Simulation summary

r²SCAN run on orthorhombic SrAl2P2O8F2 (No. 19) finished: C44 = 41.9 GPa, C55 = 81.1 GPa, C66 = 90.6 GPa
r2SCAN+rVV10 run on monoclinic C2H7NS (No. 9) finished: averaged C self-IFC = 759 N/m, averaged H self-IFC = 221 N/m, averaged N self-IFC = 863 N/m, averaged S self-IFC = 165 N/m